Calculated properties

crystal & symmetry & case & theory & remark & result \\
\hline
wurtzite zinc oxide & - & F$_{\mathrm{O}}$–Ag$_{\mathrm{Zn}}$ center, charge-state-specific ground-state geometry & HSE06 hybrid DFT & not checked against measurements & lowest principal value of the elastic dipole (positive if it expands the crystal) (charge 0) 9.8 eV; middle principal value of the elastic dipole (positive if it expands the crystal) (charge 0) 10.1 eV; highest principal value of the elastic dipole (positive if it expands the crystal) (charge 0) 10.3 eV \\
HZO (HfZrO$_{4}$) & Pc, No. 7 & Ta$_{\mathrm{Hf}}$–C$_{\mathrm{O}}$ center, polar orthorhombic phase, Hf and Zr in alternate (001) planes, charge +3, at a 3-fold site of O, C1 symmetry, local vibrational mode: the only one & RPBE at r2SCAN's lattice & its lab check passed, but had no case like this & harmonic wavenumber 948 cm-1 \\
IrF$_{6}$/B$_{2}$H$_{6}$ thermal ALD process for Ir on Ir(100) & - & doses: 10 Pa for 2 s then 100 Pa for 10 s, with 5 s purges & a mean-field microkinetic model on RPBE//rev-vdW-DF2 (worse than guessing on published processes) & this model missed its lab check; saturation is unsure, as dense layers rebuild the surface; self-limited growth & net Ir growth per cycle (300 °C) 1.6 atoms/nm² \\
amorphous In-Ga-Zn-O (In:Ga:Zn = 3:2:1) & - & In atom (bonded to 5 O; 3.59 Å from the defect) at interstitial H (charge +1; as a hydroxyl; nearest metals In at 2.6 Å, In at 2.7 Å, In at 2.7 Å, Ga at 2.8 Å and In at 3.0 Å) & r2SCAN meta-GGA & not checked against measurements; a learned potential made the glass; without the cell's charged background, about 0.2 eV higher per unit of positive charge; with the core hole its sign may differ & initial-state In 1s binding-energy shift (relative to its element's mean in the defect-free film) 0.04 eV; initial-state In 1s binding-energy shift (relative to the same atom without the defect) 0.09 eV \\
the reaction SiClI2* → SiI2* + Cl* on Mo/Si-terminated tetragonal MoSi2(110) & - & - & rev-vdW-DF2 & - & Cl-Si distance in the transition state (breaking bond) 3.02 Å; magnitude of the transition state's imaginary frequency (rigid slab) 46 cm-1; net Bader charge on the adsorbate in the transition state -0.68 e; zero-point correction to the forward barrier -0.01 eV \\
the aqueous cleavage of the Si-Br bond of Si(SiH3)3-Br (a cluster model of silicon after a halogen's etch) by HF2⁻ & - & 4 further explicit waters, etchant at 1 mol/L, associative path & ωB97M-V/SMD//B3LYP-D4 & this method missed its lab check; rough, as its top isn't a saddle & Gibbs energy barrier at 25 °C (largest rise from the reactants or any minimum reached first) 16.3 kJ/mol; log10 of the Eyring rate per bond in s⁻¹ (25 °C, 1 mol/L of etchant) 9.9 \\
m-zirconia & - & Si$_{\mathrm{Zr}}$–N$_{\mathrm{O}}$ center, charge +2, spin 1/2, on the O site with 3 Zr at a mean 2.09 Å, about C1 symmetry, nucleus: Zr with 7 O at 2.04 to 2.33 Å, 4.4 Å from the atom with the most spin & r2SCAN on HSE06 geometries & the isotropic part lacks core polarization; in a test radical the isotropic part was over 25% off the all-electron value & axial ⁹¹Zr hyperfine coupling b (A∥ = a + 2b) -0.77 MHz \\
bare Cu(110) & - & surface Cu atom (bonded to 7 Cu, and to Si of the adsorbate; 0.1 Å above the adsorbate-free surface's top heavy atom; one of 2 alike) beside the adsorbed product of the step SiMe3(NMe2) → SiMe3* + NMe2*, coverage 0.93 per nm² & RPBE ΔSCF on r2SCAN+rVV10 geometries & its lab check passed, but had no case like this; the product may have lower forms & core-level Cu 2p3/2 binding energy (from the Fermi level, calibrated to one measured line) 932.61 eV; core-level Cu 2p3/2 binding-energy shift (relative to the substrate's own line) -0.20 eV \\
CH$_{3}$NCH$_{2}$* → CH$_{3}$NCH* + H* on Pt(111) & - & - & r2SCAN+rVV10//rev-vdW-DF2 & the same calculation in rev-vdW-DF2 missed its lab check & activation barrier from the adsorbed reactant 0.70 eV; energy of the transition state relative to the gas-phase reactant -1.29 eV \\
interstitial H atom close to the interface of a-Al$_{2}$O$_{3}$ with bixbyite-type In$_{2}$O$_{3}$(001) & - & 0.9 Å into the bixbyite In2O3 from interface 1, bonded to 1 O at charge +1, bonded to 1 Al + 1 In at charge -1 & HSE06 hybrid DFT & one site in one model & net spin moment (charge state 0) 1 μB; intrinsic atomic orbital (IAO) charge of the H atom (charge state 0) 0.02 e; largest Hirshfeld spin of one atom, on H (charge state 0) 0.35 μB \\
bimolecular oxidative-addition reaction between Pt(CH$_{3}$)$_{2}$(CO)$_{2}$(g) and GeH$_{4}$(g) producing PtH(GeH$_{3}$)(CH$_{3}$)$_{2}$(CO)$_{2}$(g) & - & - & ωB97X-D3(BJ) & - & Hirshfeld charge on the Pt in the product 0.32 e \\
Cl on O's site in amorphous InGaZnO4 (cooled at 3 K/ps) & - & mean over sites & HSE06 + transition-state theory with r2SCAN prefactors & a learned potential made the glass; not checked against measurements; a lower hop is often missed; one hop doesn't show how mobile it is & log10 of the lowest-barrier hop's rate per second (charge +1, Cl moves to another place, at 100 °C) -16.1; log10 of the lowest-barrier hop's rate per second (charge +1, Cl moves to another place, at 250 °C) -7.7; log10 of the lowest-barrier hop's rate per second (charge +1, Cl moves to another place, at 400 °C) -3.0 \\
trinickel silicide (Ni$_{3}$Si) & Pm$\bar{3}$m, No. 221 & Rh$_{\mathrm{Ni}}$ center & PBEsol on r2SCAN geometries & not checked against measurements & solution energy (against bulk Rh and bulk Ni) 0.29 eV \\
rutile titanium dioxide & P4$_{2}$/mnm, No. 136 & Mg$_{\mathrm{Ti}}$–F$_{\mathrm{O}}$ center, charge 0, spin 1/2, about C1 symmetry, nucleus: F with 1 Mg at 2.01 Å and 2 Ti at 2.09 to 2.11 Å, part of the defect, 2.6 Å from the atom with the most spin & HSE06 hybrid DFT & this charge is never the stable one & net spin on the atom (in its Voronoi cell) -0.001 electrons \\
antipolar orthorhombic (Pbca) HfO2 with Tm on 6.25% of the cation sites and compensating vacancies on 1.56% of the O sites & - & stress-free, one quasi-random Hf30Tm2O63 cell & HSE06 on r2SCAN+rVV10 geometries & not checked against measurements; 4f levels left out & calculated band gap (counting any defect levels) 5.44 eV \\
reaction CoCl$_{2}$* + Si* → CoCl* + SiCl* on Si-terminated CoSi$_{2}$(111) precovered with 16.1 Si per nm² & - & cell cross-section 1.12 nm^2 & RPBE//rev-vdW-DF2 & it may split as it lands; the barrier may be too low, as DFT didn't follow the whole path; DFT didn't follow the whole path & activation barrier from the separately adsorbed reactants 0.20 eV \\